Computed values

Formula; Symmetry; Method; Result
cubic VAu3Se4; P-43m, no. 215; r2SCAN+rVV10; "shortest V–Se distance 2.43 Å; shortest Au–Se distance 2.53 Å"
monoclinic InAu2RhSr8; P2/m, no. 10; DFT-r2SCAN; "shortest Sr–Rh distance 2.92 Å; shortest Sr–Au distance 3.12 Å; shortest Sr–In distance 3.29 Å"
orthorhombic Al5Pd3Ba; Cmcm, no. 63; DFT-r2SCAN; "shortest Pd–Al distance 2.46 Å; shortest Ba–Pd distance 3.52 Å"
tetragonal GaPdIrSc; I-4m2, no. 119; DFT-r2SCAN; "shortest Ir–Ga distance 2.73 Å; shortest Sc–Ir distance 2.73 Å; shortest Sc–Pd distance 2.73 Å"
monoclinic C5H7Br2ClN2O; P21/c, no. 14; r2SCAN+rVV10; "shortest H–O distance 0.98 Å; shortest H–N distance 1.01 Å; shortest C–H distance 1.08 Å; shortest C–N distance 1.33 Å; C–C nearest-neighbor distance 1.37 Å; shortest C–Br distance 1.88 Å"
monoclinic Sn8Ni7; P2/m, no. 10; DFT-r2SCAN; "shortest Ni–Sn distance 2.52 Å; Ni–Ni nearest-neighbor distance 2.59 Å"
rhombohedral Zn15Mg2Ba2; R-3m, no. 166; DFT-r2SCAN; "Zn–Zn nearest-neighbor distance 2.64 Å; Mg–Mg nearest-neighbor distance 2.82 Å; shortest Ba–Mg distance 3.31 Å"
trigonal ordered LiI0.5Br0.5; P3m1, no. 156; r2SCAN+rVV10; "shortest Li–Br distance 2.50 Å; shortest Li–I distance 2.70 Å"
YRhSb2; P4/nmm; DFT-r2SCAN; "shortest Rh–Sb distance 2.64 Å; Sb–Sb nearest-neighbor distance 3.09 Å; shortest Y–Sb distance 3.22 Å"
Ac2CuCoO6; C2/m; r2SCAN+U; "shortest Co–O distance 1.89 Å; shortest Cu–O distance 1.98 Å; shortest Ac–O distance 2.67 Å"
tetragonal Mo6VNb; P4/mmm, no. 123; DFT-r2SCAN; "Mo–Mo nearest-neighbor distance 2.71 Å; shortest V–Mo distance 2.71 Å; shortest Nb–Mo distance 2.74 Å"
monoclinic HfScSr2O6; C2/m, no. 12; DFT-r2SCAN; "shortest Hf–O distance 2.07 Å; shortest Sc–O distance 2.08 Å; shortest Sr–O distance 2.53 Å"
monoclinic Mn8TaZr3; Cm, no. 8; DFT-r2SCAN; "Mn–Mn nearest-neighbor distance 2.49 Å; shortest Ta–Mn distance 2.90 Å; shortest Zr–Mn distance 2.90 Å"
monoclinic V4Ta2C3As3; C2/c, no. 15; DFT-r2SCAN; "shortest V–C distance 2.08 Å; shortest Ta–C distance 2.15 Å; shortest V–As distance 2.56 Å"
tetragonal Rh2NiTa; P4/mmm, no. 123; DFT-r2SCAN; "shortest Ni–Rh distance 2.67 Å; shortest Ta–Rh distance 2.67 Å"
monoclinic PrP5O14; P21/c, no. 14; DFT-r2SCAN; "shortest P–O distance 1.46 Å; shortest Pr–O distance 2.43 Å"